TaFe4Ni in F-43m, #216 was studied in DFT-r2SCAN, where its total magnetic moment per atom equals 1.51 μ_B/atom.

Within DFT-r2SCAN, MoCr8 in I4/mmm is found to have a total magnetic moment per atom of 0.00 μ_B/atom.

CsAgIrCl6 in P312, #149 was studied in r2SCAN+rVV10, where its total magnetic moment per atom equals 0.11 μ_B/atom.

Rb2CuAuF6 in I4/mmm, #139 was studied in DFT-r2SCAN, where its total magnetic moment per atom equals 0.00 μ_B/atom.

Zr2FeZn in P4/mmm was studied in DFT-r2SCAN, where its total magnetic moment per atom equals 0.09 μ_B/atom.

CaCr2Se4 in P2/m, #10 was studied in DFT-r2SCAN, where its total magnetic moment per atom equals 0.86 μ_B/atom.

Li2PuSn3Se6 in C2/m was studied in r2SCAN+rVV10, where its total magnetic moment per atom equals 0.00 μ_B/atom.

Within r2SCAN+U, Cs4Ni3F10 in Cmce, #64 is found to have a total magnetic moment per atom of 0.00 μ_B/atom.

Within r2SCAN+U, Li4Co3MnO8 in P-1, #2 is found to have a total magnetic moment per atom of 0.00 μ_B/atom.

CePt in Cmcm, #63 was studied in DFT-r2SCAN, where its total magnetic moment per atom equals 0.54 μ_B/atom.

Within r2SCAN+rVV10, Rb2CePaTe4 in P2/m, #10 is found to have a total magnetic moment per atom of 0.38 μ_B/atom.

CuMnTe3 in P-1, #2 was studied in DFT-r2SCAN, where its total magnetic moment per atom equals 0.61 μ_B/atom.

Within r2SCAN+U, LiInUCl6 in P-31c, #163 is found to have a total magnetic moment per atom of 0.22 μ_B/atom.

Within r2SCAN+U, YBiCr2O8 in F222, #22 is found to have a total magnetic moment per atom of 0.17 μ_B/atom.

Within DFT-r2SCAN, V3Ge in P4/mmm, #123 is found to have a total magnetic moment per atom of 0.00 μ_B/atom.

Within DFT-r2SCAN, Cu3In2(PO4)4 in P21/c, #14 is found to have a total magnetic moment per atom of 0.00 μ_B/atom.